DFT results

Q: What does r2SCAN+rVV10 give for the reaction Zn (adatom) + Ga (top layer) → Zn (top layer) + Ga (adatom) (incorporation of an adatom) on clean (10$\bar{1}$0) face of GaN (1.32 nm² surface cell)?
A: The mean bond length ⟨d(Zn–host)⟩ in the adatom configuration is 2.60 angstrom and the d$_{avg}$(Zn–host) for the bonds of top-layer Zn is 1.94 angstrom.